DFT results

We ran MACE-MPA-0 (machine-learned potential) on CsTe₂O₆ (R-3m) (remark: doubtful) and found that its heat of formation is -1.37 eV/atom.

When VNiSi (F-43m) is calculated with MACE-MPA-0 (machine-learned potential), the heat of formation is -0.33 eV/atom.

We ran PBE on Zr₄CP₄ (I4/mmm) (remark: doubtful: it includes the strain energy of another functional's geometry) and found that its heat of formation is -0.58 eV/atom.

We ran r2SCAN on Ba3ZrHf2O9 (P-3m1) and found that its heat of formation is -3.64 eV/atom.

When Ti₃HfCN₃ (R3m) is calculated with LAK (remark: doubtful: it includes the strain energy of another functional's geometry), the heat of formation is -1.61 eV/atom.

When NaSnSb (P4/nmm) is calculated with PBEsol, the heat of formation is -0.13 eV/atom.

We ran PBE on ZrSiC2 (P-4m2) (remark: doubtful: it includes the strain energy of another functional's geometry) and found that its heat of formation is 0.04 eV/atom.

We ran PBEsol on rock-salt InN and found that its heat of formation is 0.12 eV/atom. Experimentally, InN (P63mc) has a formation enthalpy of -0.0911 eV/atom (298 K).

We ran PBE on cubic RbPbBr3 (Pm-3m) and found that its heat of formation is -1.34 eV/atom.

We ran PBE on VNbN (P3m1) (remark: doubtful: it includes the strain energy of another functional's geometry) and found that its heat of formation is -0.83 eV/atom.

We ran MACE-MPA-0+D3(BJ) (machine-learned potential) on BeCd₂HgS₄ (Pmm2) and found that its heat of formation is -0.63 eV/atom.

We ran r²SCAN+rVV10 on HfPtSe₄ (P2/m) (remark: doubtful: it includes the strain energy of another functional's geometry) and found that its heat of formation is -0.91 eV/atom.

We ran r2SCAN on Nb₃VCN₃ (Pmm2) and found that its heat of formation is -1.04 eV/atom.

We ran r2SCAN on Nb₂SSe₂Te (P3m1) (remark: doubtful: it includes the strain energy of another functional's geometry) and found that its heat of formation is -0.88 eV/atom.

We ran LDA on 4H-BaRuO₃ (remark: doubtful: it includes the strain energy of another functional's geometry) and found that its heat of formation is -2.17 eV/atom.

We ran r2SCAN on PbAu₂O₄ (I4₁/a) (remark: doubtful) and found that its heat of formation is -0.62 eV/atom.

We ran LDA on Zr₆MnTe₂ (P-62m) and found that its heat of formation is -0.57 eV/atom.

We ran PBE on Al₄C₂Sn (R3m) and found that its heat of formation is 0.08 eV/atom.

When sphalerite (ZnS) is calculated with WC (remark: doubtful: the k-mesh, or the interpolation on it, may be too coarse), the heat of formation is -0.83 eV/atom. In experiments on it, the formation enthalpy is -205.98 kJ/mol (298 K, more stable of two crystalline forms).

When NaAgCuF₄ (Pc) is calculated with PBE+D3 (remark: doubtful: it includes the strain energy of another functional's geometry), the heat of formation is -1.73 eV/atom.

When ordered VSe₁.₅Te₀.₅ (Pmn2₁) is calculated with PBE+D3(BJ), the heat of formation is -0.58 eV/atom.

We ran SevenNet-l3i5 (machine-learned potential) on SrBaZr₂O₆ (Pmm2) and found that its heat of formation is -3.21 eV/atom.

When RuSi (P4/nmm) is calculated with PET-OMAD-S (machine-learned potential), the heat of formation is -0.53 eV/atom. In experiments on RuSi (phase not stated), the formation enthalpy is -67 kJ/mol, or -0.347 eV/atom (298 K).

We ran PBEsol on ZrGe₂SiO₈ (P1) and found that its heat of formation is -2.33 eV/atom.